Computed values

[r2SCAN+rVV10//rev-vdW-DF2] the reaction BH2OC(CF3)(CHC(CF3)(O))* → hfac* + BH2* on Rh(111), hfac: hexafluoroacetylacetonate (remark: the same calculation in rev-vdW-DF2 missed its lab check; a bond is so stretched that an adsorbate may be little more than its pieces; the barrier may be far too high, as the path may not begin at the reactant's lowest pose; the slab's lower magnetic state isn't used): activation barrier relative to the adsorbed reactant = 0.71 eV